DFT results

DFT (r2SCAN) predicts that In on Zr's site in amorphous Ni50Zr50 (mean over sites) (remark: this method missed its lab check; a learned potential made the glass; only 2 sites gave a value; sites were chosen for an easy hop of the host's atom) has a vacancy-hop activation energy relative to Zr self-diffusion (migration barrier difference minus binding energy) of 0.08 eV.